First-principles data

* hydroxylated monoclinic HfO2(-111), with 2.3 terminal OH and 2.3 bridging OH per nm², then modified (OH replaced by F: 3.1 per nm²), recoil ejection of Hf from the surface, kick along the outward normal to the Hf atom, which has 6 Hf-O and 1 Hf-F bonds to the surface and lies 2.01 Å below the highest atom, 1.31 nm² cell at 0 K: r²SCAN mean Hf-O bond length between it and the substrate before the kick 2.13 Å, Hf–F bond length to the surface before the recoil 2.54 Å, net atomic charge from Bader analysis of the Hf atom about to be kicked 2.67 e, average net atomic charge (Bader) per F atom bonded to it before the recoil is applied -0.78 e, average net atomic charge (Bader) per O atom bonded to it before the recoil is applied -1.31 e